Calculated properties

We ran DFT (r2SCAN) on WRuN in P2/m and found that its DOS near EF (about ±0.2 eV) is 0.492 states/eV per atom, its intraband plasma frequency ωp (isotropic average) is 4.457 eV and its orientationally averaged ρλ figure of merit is 11.27 10⁻¹⁶ Ω m².